{"compound": "aqueous conversion of [Co(C10H13N2O8)(H2O)]⁻ (distorted octahedral, quartet, ligand bound by 2 amine N and 3 carboxyl O, protonated at carboxyl O) to [Co(C10H13N2O8)]⁻ (octahedral, quartet, ligand bound by 2 amine N and 4 carboxyl O, protonated at carboxyl O)", "system": "balanced by liquid water; ligand, in any protonation state: ethylenediaminetetraacetate", "method": "PBE0-D3(BJ)/SMD//B3LYP-D4 with no outer waters", "remark": "not checked against measurements", "ΔG° at 25 °C [kJ mol⁻¹]": -8.4}
{"compound": "B- and P-doped silica glass with B:P:Si = 3:2:14 (simulated as Si28B6P4O75)", "system": "reaction B-O + CH3OH → B-OCH3 + H-O of one molecule with one B-O bond, product of attack on B bonded to 3 O at one representative 1.36 Å bond, leaving O bonded to 1 B and 1 Si, 139° bond angle at that O", "method": "r²SCAN+rVV10", "remark": "the glass is a bond-switching model", "distance between the attacked B and the leaving O [Å]": 3.53, "interatomic distance from the attacked B center to the O of the reacting molecule [Å]": 1.35, "distance between the O of the molecule and the transferred H [Å]": 4.62, "O(leaving)–H(transferred) distance [Å]": 0.98}